Simulation summary

[RPBE] Si3N4 (space group P31c, #159), α-Si3N4-type, shear system (11-20)[0001], remaining stresses relaxed to zero (remark: the same calculation in r2SCAN missed its lab check; the indices depend on the axes' setting, which may be turned 180° about c from the usual one): ideal shear strength (first maximum of the true stress) = 28.8 GPa
[RPBE] Ag (space group Fm-3m), in shear on (111) along [1-10], other stresses relaxed (remark: the same calculation in r2SCAN missed its lab check; so low a stress is rough, and there may be a later peak): ideal shear strength (first maximum of the true stress) = 1.22 GPa
[HSE06 on r2SCAN geometries] TiO2 (space group P42/mnm, #136), rutile type, shear system (001)[010], other stress components held at zero (remark: the same calculation in r2SCAN missed its lab check; in r2SCAN an instability sets in before the peak): theoretical shear strength estimated at the r2SCAN peak-stress strain = 37.5 GPa
[DFT (r2SCAN)] CoAl (space group Pm-3m), in shear on (110) along [001], other stresses relaxed (remark: this method missed its lab check; run without spin, though a magnetic state lies lower at the highest stress): ideal shear strength (first maximum of the true stress) = 26.2 GPa, τ_ideal/G = 0.159